Compound, Case, Method, Remark, Shortest lattice parameter of the pseudocubic cell [Å], b_pc (a_pc ≤ b_pc ≤ c_pc) [Å], Longest pseudocubic lattice parameter [Å]
t-HfO2:Sc (P42/nmc) with 6.25% Sc on the cation sublattice and 1.56% charge-compensating V_O on the O sublattice, "clamped to the polar phase's (001) plane at -2% biaxial strain, in its own lowest orientation, one quasi-random Hf30Sc2O63 cell", r2SCAN+rVV10, not checked against measurements, 4.918, 5.085, 5.120
tetragonal (P42/nmc) Hf0.5Zr0.5O2, "clamped to the polar phase's (101) plane at +2% biaxial strain, in its own lowest orientation, one quasi-random Hf16Zr16O64 cell", DFT-LDA, "not checked against measurements; the tetragonal cell is distorted, and is tetragonal only on average", 5.018, 5.097, 5.127